Task: estimate the HSE06 (relaxed in HSE06) result for oxygen vacancy in amorphous InGaZnO4 (cooling rate 270 K/ps) (simulation cell of 168 atoms, sample ID 8) (remark: a learned potential made the glass; not checked against measurements; corrected for the glass's own relaxation).
Answer: long-range migration barrier from the deepest site (charge +2) 1.30 eV